formula	system	functional	remark	electric quadrupole coupling constant C_Q of the O-17 nucleus [MHz]	quadrupole asymmetry parameter η
non-crystalline InGaZnO4	O atom (bonded to 1 In and 2 Ga; 3.48 Å from the defect) at interstitial H (charge -1; as a hydroxyl; nearest metals Zn at 2.4 Å, Ga at 2.5 Å, Ga at 2.7 Å, Zn at 2.9 Å and Zn at 2.9 Å)	r2SCAN	such values missed their lab check; a learned potential made the glass; it may ionize in a larger cell; metals trap two of the electrons, and in HSE06 such forms are almost never as stable as charge +1	5.07	0.38